compound	system	functional	remark	result
bare TiN(100)	Si atom (in C3H9Si; bonded to 3 C, and to N of the surface) of the adsorbed product of the step SiMe3(NHSiMe3) → SiMe3* + NHSiMe3*, coverage 0.86 per nm²	r2SCAN ΔSCF on r2SCAN+rVV10 geometries	not checked against measurements; the program warned about the relaxation's electronic state; the product may have lower forms	initial-state part of the Si 2p3/2 shift (relative to Si bonded to N and 3 C in gaseous SiMe3(NHSiMe3), after adding the adsorbate-free surface's work function) 0.61 eV
bare β-Si3N4(0001)	Si atom (bonded to H and 3 Cl, and to N of the surface) of intact adsorbed SiHCl3, coverage 0.67 per nm²	r2SCAN ΔSCF on r2SCAN+rVV10 geometries	not checked against measurements; the surface is metastable, as it has a lower form; at best metastable, as a reacted form is lower	initial-state Si 2p3/2 binding-energy shift referenced to Si with one H and 3 Cl neighbors in gas-phase SiHCl3 1.56 eV
adsorbate-free Rh (111) facet	Si atom (bonded to O and 3 C) of intact adsorbed SiMe3(OH), at a coverage of 1.01/nm²	r2SCAN ΔSCF on r2SCAN+rVV10 geometries	not checked against measurements	initial-state part of the Si 2p3/2 shift (relative to Si bonded to O and 3 C in gaseous SiMe3(OH), after adding the adsorbate-free surface's work function) 1.56 eV